Computed values

In4NP2As (C2, no. 5) was studied in DFT-HSE06 (remark: doubtful: it includes the strain energy of another functional's geometry), where its E − E(Pmm2 order, 29% unlike pairs) equals -28.66 meV/atom.